DFT results

Formula, Space group, Theory, Remark, Formation energy [eV per atom]
Sr4Pd4Au4As4Bi3Sb, No. 107, rVV10, doubtful: it includes the strain energy of another functional's geometry, -0.50
CSi3, Pmmn, WC, doubtful: it includes the strain energy of another functional's geometry, 0.14
La2AgP2O, No. 12, DFT-PBEsol, -, -1.73
Sr6GeO8, Fm-3m, DFT (LDA), doubtful: it includes the strain energy of another functional's geometry, -2.89